Q: What does DD-RSH-CAM give for a C<sub>Al</sub> center in YAG (Y<sub>3</sub>Al<sub>5</sub>O<sub>12</sub>) [Ia-3d, No. 230] (Wyckoff position 24d, coordinated by 4 O at an average distance of 1.77 Å) (remark: a further charge may be stable; this method missed its lab check)?
A: The highest thermodynamically stable charge state is 1 e and the lowest stable charge state q is -1 e.

Q: What does hybrid DFT (HSE06) give for a Ta<sub>i</sub> center in hexagonal La<sub>2</sub>O<sub>3</sub> (remark: a lower state may be missing; a further charge may be stable; this method missed its lab check)?
A: The highest thermodynamically stable charge state is 5 e and the lowest stable charge state q is 0.00 e.

Task: estimate the DD-RSH-CAM result for a Sb<sub>S</sub> center in zinc-blende CdS [F-43m, No. 216] (remark: a further charge may be stable; this method missed its lab check).
Answer: highest thermodynamically stable charge state 5 e and lowest stable charge state q -1 e

Task: estimate the hybrid DFT (HSE06) result for a Ni<sub>C</sub> center in 4H-SiC [P6<sub>3</sub>mc, No. 186] (site 2a, first coordination shell 4 × Si, average site–Si distance 1.89 Å) (remark: this method missed its lab check).
Answer: highest thermodynamically stable charge state 2 e

Q: What does DD-RSH-CAM give for a Ru<sub>Al</sub> center in AlAs?
A: The highest thermodynamically stable charge state is 1 e.

Task: estimate the hybrid DFT (HSE06) result for a Ge<sub>Se</sub> center in wurtzite CdSe (remark: a further charge may be stable).
Answer: highest thermodynamically stable charge state 4 e and lowest stable charge state q -1 e

Q: What does hybrid DFT (HSE06) give for an Ag<sub>Ge</sub> center in α-GeTe (remark: this method missed its lab check)?
A: The highest thermodynamically stable charge state is 0.00 e and the lowest stable charge state q is -1 e.

Task: estimate the hybrid DFT (HSE06) result for a Ni<sub>In</sub> center in In<sub>3</sub>AlAs<sub>4</sub> [P-43m, No. 215] (atomically ordered alloy) (remark: this method missed its lab check).
Answer: highest thermodynamically stable charge state 0.00 e and lowest stable charge state q -1 e

Q: What does hybrid DFT (HSE06) give for a C<sub>Ba</sub> center in tetragonal BaTiO<sub>3</sub> [P4mm, No. 99] (remark: the perfect host is probably unstable at 0 K; a further charge may be stable)?
A: The highest thermodynamically stable charge state is 2 e and the lowest stable charge state q is 0.00 e.

Task: estimate the hybrid DFT (HSE06) result for Ca on Al's site in alpha-Al2O3 [R-3c] (remark: a lower state may be missing; the carriers may be the host's own; a charge may not be stable; a further charge may be stable; not checked against measurements).
Answer: highest thermodynamically stable charge state 1 e

Task: estimate the hybrid DFT (HSE06) result for an In<sub>Zr</sub> center in HfZrO<sub>4</sub> [P-1, No. 2] (atomically ordered alloy) (remark: not checked against measurements).
Answer: highest thermodynamically stable charge state 2 e and lowest stable charge state q -1 e

Q: What does hybrid DFT (HSE06) give for a Ba<sub>Zr</sub> center in tetragonal ZrO<sub>2</sub> (remark: a further charge may be stable)?
A: The highest thermodynamically stable charge state is 0.00 e and the lowest stable charge state q is -2 e.